Calculated properties

MgHg4Se2Te3 (I-4m2); SG4; lowest zone-center optical phonon frequency (negative if imaginary) 17.55 cm⁻¹
Nb4Si2BC (P312); MACE-MPA-0 (machine-learned potential); lowest zone-center optical phonon frequency (negative if imaginary) 95.90 cm⁻¹
Cd2SeTe (P-4m2), +3% uniaxial strain along [100], other dimensions held; r2SCAN; lowest zone-center optical phonon frequency (negative if imaginary) 39.98 cm⁻¹
CuCo4 (I4/m); PET-OMat-S (machine-learned potential); lowest zone-center optical phonon frequency (negative if imaginary) 179.7 cm⁻¹
TiNi₅ (Cmmm); HSE06; lowest zone-center optical phonon frequency (negative if imaginary) 173.9 cm⁻¹
Ca₂RhPt₃ (R3̄m); PBEsol; lowest zone-center optical phonon frequency (negative if imaginary) 78.06 cm⁻¹
Y₃Tl (Pm3̄m); PET-OMat-S (machine-learned potential); lowest zone-center optical phonon frequency (negative if imaginary) 80.78 cm⁻¹
Mg₂HgMnTe₄ (P3m1); SevenNet-0 (machine-learned potential) (remark: not the ground state); lowest zone-center optical phonon frequency (negative if imaginary) 22.95 cm⁻¹
Cs₂LaRuO₆ (Fm3̄m); BEEF-vdW; lowest zone-center optical phonon frequency (negative if imaginary) 92.89 cm⁻¹
NiGaSi2O6 (R3); CHGNet 0.3.0 (machine-learned potential); lowest zone-center optical phonon frequency (negative if imaginary) 153.8 cm⁻¹
Mg₃ZnO₄ (Pmmm); PBEsol; lowest zone-center optical phonon frequency (negative if imaginary) 150.6 cm⁻¹; one-third of the trace of the high-frequency dielectric tensor 3.628; static refractive index n(0) averaged over directions 1.905
lithium hexafluorotitanate (P4₂/mnm), at p = 9 GPa; PBEsol; lowest zone-center optical phonon frequency (negative if imaginary) -33.07 cm⁻¹; one-third of the trace of the high-frequency dielectric tensor 2.632; static refractive index n(0) averaged over directions 1.622; refractive index difference n_e − n_o 0.028
Ag₆PO₅Br (F4̄3m); r2SCAN; lowest zone-center optical phonon frequency (negative if imaginary) -35.41 cm⁻¹
LaAuZn₂Si (Imm2); PET-MAD-S 1.6 (machine-learned potential); lowest zone-center optical phonon frequency (negative if imaginary) 61.85 cm⁻¹
Pt3Co3Al2 (Pmmm); EAM (force field) (remark: doubtful: it relaxed to a cell whose proportions differ from the given one's by over 8%); lowest zone-center optical phonon frequency (negative if imaginary) 81.00 cm⁻¹
C₁₇H₁₃F₃O₅S (P1̄), at p = 1 GPa; r²SCAN+D3(BJ); lowest zone-center optical phonon frequency (negative if imaginary) 31.65 cm⁻¹